Calculated properties

a-Ga2O3, one N2 molecule, deepest energy well in a single cell, centered 2.19 Å from the closest atom of the undisturbed matrix, with a closest contact of 2.51 Å between N and O / rev-vdW-DF2 on r2SCAN+rVV10 geometries (remark: not checked against measurements; a learned potential made the glass; bonds of the glass change) / energy of solution from the gas phase (negative if energetically favourable) 1.12 eV
amorphous oxide of In and Zn in the atomic ratio 1:2, O atom (bonded to 2 In and 2 Zn; 3.64 Å from the defect) at interstitial H (charge -1; as a hydroxyl; nearest metals Zn at 2.3 Å, Zn at 2.4 Å, In at 2.8 Å, Zn at 3.0 Å and In at 3.0 Å) / HSE06 on r2SCAN geometries (remark: such values missed their lab check; a learned potential made the glass; it may ionize in a larger cell; metals trap two of the electrons, and in HSE06 such forms are almost never as stable as charge +1; the sign means little, as η is near 1) / ¹⁷O quadrupole coupling constant (C_Q) -1.90 MHz
gaseous Mo(CO)5(py), name: pentacarbonyl(pyridine)molybdenum / G0W0@ωB97X-D3(BJ)//ωB97X-D3(BJ) (remark: not checked against measurements) / electron binding energy of occupied level 13, numbered downward from the highest with degenerate levels taken together 15.3 eV / electron binding energy of occupied level 14, numbered downward from the highest with degenerate levels taken together 15.4 eV / electron binding energy of occupied level 15, numbered downward from the highest with degenerate levels taken together 15.7 eV / electron binding energy of occupied level 16, numbered downward from the highest with degenerate levels taken together 15.8 eV / electron binding energy of occupied level 17, numbered downward from the highest with degenerate levels taken together 17.0 eV / electron binding energy of occupied level 18, numbered downward from the highest with degenerate levels taken together 17.1 eV
an extra W atom in amorphous GeSe, Fermi level at mid-gap / HSE06 on r2SCAN geometries (remark: not checked against measurements; a learned potential made the glass; no lower charge was tried) / charge state with the lowest formation energy 0.00 e
hafnium(IV) oxide (Pca21), La_Hf, charge +2, spin 3/2, about C1 symmetry, nucleus: Hf with 7 O at 2.01 to 2.21 Å, 2.19 Å from the atom with the most spin / PBEsol on HSE06 geometries (remark: a lower, rearranged state exists; the ground state is unsure; the defect's images may have set the spin's place; the electron may be partly the host's own) / atomic spin population (Voronoi partitioning) -0.015 electrons
Rh(CH2CHCH2)(CO)2* → Rh(CO)2* + CH2CHCH2* on H-precovered (7.9 nm⁻²) Al/Rh-terminated RhAl(110), surface cell area 1.01 nm² / RPBE//rev-vdW-DF2 (remark: the surface itself rearranges; the layer rearranges into a higher form than its reference, and a lower one may exist) / transition-state energy relative to the adsorbed reactant 1.78 eV / transition-state energy referenced to the vapor-phase reactant 1.15 eV / ΔEa,app (covered − clean), with gas-phase reference states 1.84 eV
gas-phase formation of Ga(OOH)F2 and HF from GaF3 and H2O2 by protonolysis / collision-limit rate theory on PBE0-D3(BJ)//ωB97X-D3(BJ) (remark: the same calculation in ωB97M-V missed its lab check on rates; no saddle was found, and the real rate may be far lower) / upper limit to log₁₀ k at 100 °C (high-pressure limit, k in cm³ molecule⁻¹ s⁻¹) -13.5 / upper limit to log₁₀ k at 200 °C (high-pressure limit, k in cm³ molecule⁻¹ s⁻¹) -12.6 / upper limit to log₁₀ k at 300 °C (high-pressure limit, k in cm³ molecule⁻¹ s⁻¹) -12.0 / upper limit to log₁₀ k at 400 °C (high-pressure limit, k in cm³ molecule⁻¹ s⁻¹) -11.6
diffusion of the N self-interstitial along the (0001) twin boundary in WC-type TaN / PBEsol (remark: not checked against measurements) / migration activation energy Ea,m parallel to [11-20] 2.02 eV / migration activation energy Ea,m parallel to [-1100] 2.02 eV / lowest-direction migration energy relative to bulk -0.20 eV / migration barrier in the easiest direction minus the bulk's, plus the segregation energy -0.08 eV
low-cristobalite SiO2(101) carrying 4.9 single (Q³) SiOH groups per 100 Å², reaction Ga-O-H* + Ti(OMe)4 → Ga-O-Ti(OMe)3* + MeOH (next cycle's ligand exchange; following O-H* + GaMe3 → O-GaMe2* + CH4 and then O-GaMe2* + H2O → O-GaMe(OH)* + CH4 and then O-GaMe(OH)* + H2O → O-Ga(OH)2* + CH4; the grafted Ga is bonded to one O and one OH of the surface), 1.63 nm² supercell / HSE06-D3(BJ)//r2SCAN+rVV10 (remark: r2SCAN+rVV10 missed its lab check on barriers; other bonds change too; the reference surface relaxed to a lower form; the starting fragment isn't quite the equation's) / Ea (from the adsorbed state) 0.51 eV / overall Ea (max. rise from any state to a later state, incl. desorption) 1.38 eV
SiH3SiH2 adsorbate on the Si termination of TaSi2(10-12) with an existing CH3 adlayer (7.9 CH3 nm⁻²), surface cell area 1.53 nm² / rev-vdW-DF2 (remark: this method missed its lab check on clean surfaces; the surface itself rearranges; the layer rearranges into a higher form than its reference, and a lower one may exist; an adsorbed state may be short-lived; the layer has a lower arrangement that the search missed; the clean surface was searched harder than the layer) / weakening of adsorption relative to the clean surface (positive if weaker) 0.64 eV
interstitial O atom diffusing along the (110) twin boundary of MnP-prototype NiSi / RPBE (remark: not checked against measurements; some host atoms leave their sites in the lowest form) / migration activation energy Ea,m parallel to [001] 1.02 eV / migration activation energy Ea,m parallel to [1-10] 1.02 eV / lowest-direction migration energy relative to bulk 0.52 eV / migration barrier in the easiest direction minus the bulk's, plus the segregation energy -0.13 eV
reaction SiH3CH3* → SiH2CH3* + H* on Co/Si-terminated CoSi(100) precovered with 1.9 (EtCp) per nm², surface cell area 1.56 nm² / r2SCAN+rVV10//rev-vdW-DF2 (remark: the same calculation in rev-vdW-DF2 missed its lab check on clean surfaces' barriers; it may split as it lands; the slab's lower magnetic state isn't used) / transition-state energy relative to the adsorbed reactant 0.15 eV
a-In–Ga–Zn–O with cation ratio In:Ga:Zn = 4:1:1, Ga atom (bonded to 4 O; 3.36 Å from the defect) at an O vacancy holding two H (charge +2; as one H on metal and a hydroxyl; the missing O was bonded to 3 In and 1 Zn; nearest metals In at 2.1 Å, In at 2.3 Å, Zn at 2.3 Å, In at 2.6 Å and Ga at 3.3 Å) / LAK on r2SCAN geometries (remark: such values missed their lab check; a learned potential made the glass; the sign means little, as η is near 1) / ⁷¹Ga quadrupole coupling constant (C_Q) 17.3 MHz
columbium carbide (Fm-3m), Mn diffusion by exchange with a vacancy, on the Nb sublattice, in a pair with one Nb vacancy / r2SCAN (remark: not checked against measurements; activation energies built on it missed their lab check) / activation energy for migration in three dimensions 4.47 eV / highest saddle-point energy for solute jumps, relative to the most stable solute–vacancy pair 2.14 eV
an adatom of Pt on free-standing monolayer 1T-ZrS2 / HSE06 (remark: not checked against measurements) / binding energy of the free neutral atom to the sheet (positive if bound) 4.18 eV
metathesis reaction AlF3 + In(CH3)3 → Al(CH3)F2 + In(CH3)2F in the gas phase / collision-limit rate theory on r2SCAN-D4//ωB97X-D3(BJ) (remark: not checked against measurements; no saddle was found, and the real rate may be far lower; the pair may be trapped as a complex) / upper limit to log₁₀ k at 100 °C (high-pressure limit, k in cm³ molecule⁻¹ s⁻¹) -14.5 / upper limit to log₁₀ k at 200 °C (high-pressure limit, k in cm³ molecule⁻¹ s⁻¹) -13.3 / upper limit to log₁₀ k at 300 °C (high-pressure limit, k in cm³ molecule⁻¹ s⁻¹) -12.5 / upper limit to log₁₀ k at 400 °C (high-pressure limit, k in cm³ molecule⁻¹ s⁻¹) -12.0
reaction NbH3Cp2(g) + 13/3 SiH2I2(g) → NbSi2(s) + cyclo[CH(SiH3)CHCHCHCH](g) + 5/3 CH3CCH(g) + 4/3 SiI2(g) + 1/2 H2(g) + 6 HI(g) / rev-vdW-DF2 (remark: this method missed its lab check, putting depositions too far uphill) / electronic contribution to the reaction energy 6.89 eV / ΔrG at 200 °C, pi = 1 bar for every gas 2.99 eV / ΔrG at 300 °C, pi = 1 bar for every gas 2.24 eV / ΔrG at 400 °C, pi = 1 bar for every gas 1.49 eV
Be and Zr co-doped wurtzite AlN (8.33% and 8.33% of cation sites, respectively), zero pressure, single Al40Be4Zr4N48 SQS realization, lowest switching path found with all atoms free to move independently, 48 f.u. / HSE06 on r2SCAN+rVV10 geometries / computed band-gap energy (at the transition state) 3.54 eV
BH2 on B/Rh(211) at an B precoverage of 10.3 atoms/nm², surface cell area 1.07 nm² / optB88-vdW//rev-vdW-DF2 (remark: the same calculation in rev-vdW-DF2 missed its lab check on clean surfaces) / formation energy relative to BH3(g) and H2(g) -2.15 eV / weakening of adsorption relative to the clean surface (positive if weaker) 0.19 eV
polar-face SiO2/4H-SiC structure with one Si atom near the interface replaced by As, 2.5 Å into the amorphous SiO2 from interface 2, the C face, (000-1), of 4H-SiC against SiO2, at a site bonded to 1 C + 3 O / r2SCAN (remark: one site in one model; its depth differs with its charge; the same calculation in HSE06 missed its lab check) / defect level (+1/0) above EV of 4H-SiC 1.09 eV
Zn0.67Mg0.33O (wurtzite), Sc content 4.17% of cation sites, compensating cation vacancies 2.08% of cation sites, zero external stress, single Zn29Mg16Sc2O48 SQS cell, concerted ferroelectric switching via layered hexagonal geometry / r2SCAN+rVV10 / saddle-point volume per cation site 22.75 Å^3 / saddle-point c/a ratio 1.349 / computed band-gap energy (at the transition state) 2.14 eV
BN (F-43m), As on N's site at the perfect screw dislocation, Burgers vector 1/2⟨110⟩, line along ⟨110⟩, lowest core structure found, one defect per 10.2 Å of line / r2SCAN / d_min(As–X) in bulk, X = any neighboring atom, charge state 0 1.82 Å / net charge on the arsenic atom from Löwdin population analysis, for the bulk defect with total charge 0 0.71 e / relaxation volume in the bulk, charge state 0 13.5 Å^3
atomic Si on the stepped Ru(10-15) surface, 1.0 Si atoms/nm², most stable site / rev-vdW-DF2 / Si vib. freq. (fixed host, min. of 3 modes) 216 cm^-1 / ν_mid(Si) (middle of 3 modes, fixed host) 226 cm^-1 / ν_max(Si) (highest of 3 modes, fixed host) 298 cm^-1
diffusion of the pair of substitutional Mg and a vacancy on Al sites along the Σ5 (310)[001] symmetric tilt grain boundary in θ-CuAl2 / r2SCAN (remark: not checked against measurements) / segregation energy referenced to the identical defect in bulk CuAl2 (negative values favor segregation) -0.71 eV